crystal; case; theory; remark; segregation energy relative to the most stable bulk W site (negative = bound) [eV]
C_i at an asymmetric Σ27 GB in bcc W ((1 -4 1)/(-11 -4 5), 35.4°); site 1 of 77, sorted from most to least stable with an ML potential, 0.78 solute atoms nm⁻²; r2SCAN; "not checked against measurements; the solute changed the boundary's structure"; -3.43